DFT results

Formula & System & Theory & Remark & Stable charge across the gap of bixbyite In2O3 [e] \\
\hline
an O vacancy with added H near the interface of amorphous Al2O3 on bixbyite In2O3(001) & 5.2 Å into the amorphous Al2O3 from interface 1 & r2SCAN meta-GGA & one site in one model; shallow levels aren't counted; the passivant doesn't stay bonded at the defect; includes a wider rearrangement of the stack & 3 \\